Simulation summary

Task: estimate the ωB97M-V/SMD//B3LYP-D4 with no outer waters result for [Hg(C$_{10}$H$_{12}$N$_2$O$_8$)(H$_2$O)]²⁻(aq) (distorted capped trigonal prismatic, singlet, ligand bound by 2 amine N and 4 carboxyl O; ligand, in any protonation state: ethylenediaminetetraacetate).
Answer: lowest Wiberg bond index (WBI) among the Hg–carboxyl O bonds 0.05, highest Hg–O(carboxyl) Wiberg bond order 0.14, WBI(Hg–N_amine) 0.13 and Wiberg index of the mercury–water bond 0.06